Calculated properties

Task: estimate the DFT (LDA) result for post-aragonite CaCO$_3$ (8 GPa) (remark: doubtful).
Answer: electron effective mass 1.75 m_e